Computed values

[r2SCAN+rVV10 with HSE06 band edges] Pnma PtSi(100) on Pmn21 Te2SO7(110) (remark: this method failed a lab check: a barrier's change between two metals on one substrate): electron barrier height = 2.01 eV, hole barrier height = 2.82 eV
[r2SCAN+rVV10] orthorhombic Zn2SnO4(100) [spinel (110)] deposited on cubic HfO2(110), lattice match 2: separation work = 2.39 J/m2, minimum atom–atom distance between film and substrate = 1.93 Å, interfacial dipole = 1.41 eV
[r2SCAN+rVV10] hexagonal Sr(0001) deposited on orthorhombic AlGaN2(100) [wurtzite (11-20)] (remark: this method failed a lab check: work of separation): separation work = 1.80 J/m2
[r2SCAN+rVV10 with HSE06 band edges] monoclinic Lu2WO6(101)/tetragonal ZnP2(001) interface: hole barrier from the film into the substrate = -3.40 eV, electron barrier from the substrate into the film = -0.780 eV
[r2SCAN+rVV10] Fd-3m ZnCr2O4(100) on Fdd2 Sr3P4(110): separation work = 1.91 J/m2, minimum atom–atom distance between film and substrate = 2.33 Å, interfacial dipole = 1.54 eV
[r2SCAN+rVV10 with HSE06 band edges] monolayer WSSe (Se side down) contacted by Co(0001) (remark: this method failed a lab check: a barrier's change between two contacts, against spectra): electron barrier height = 0.881 eV, hole barrier height = 1.05 eV
[r2SCAN+rVV10] I-42d CuPN2(110) on Pmn21 Cu2CdSiS4(010): separation work = 0.695 J/m2, minimum atom–atom distance between film and substrate = 1.96 Å, interfacial dipole = 0.444 eV
[DFT-r2SCAN] rhombohedral Hf4CN3 in R-3m, No. 166: volume per atom = 11.8 Å³/atom
[r2SCAN+rVV10 with HSE06 band edges] InSe on In2Se3-oct: electron barrier from the bottom layer into the top layer = 1.21 eV
[r2SCAN+rVV10] B2 NdHg(100) deposited on fcc Cu(100): separation work = 2.63 J/m2, minimum atom–atom distance between film and substrate = 2.68 Å, contact potential difference = -1.30 eV
[r2SCAN+rVV10] P-3m1 Sc2C(0001) on Pnma GeS(100) (remark: this method failed a lab check: work of separation): separation work = 2.78 J/m2
[DFT-r2SCAN] Sc3Mg on amorphous ZrO2 (remark: a learned potential made the glass; this method failed a lab check: effective work function on HfO₂): effective work function = 3.54 eV